Computed values

DFT-r2SCAN predicts that RuCoFeGe (space group F-43m) has a G-modulus of 82 GPa and a Young modulus of 218 GPa.
DFT-PBE predicts that zircon-type europium orthoarsenate has a G-modulus of 41.6 GPa and a Young modulus of 110 GPa.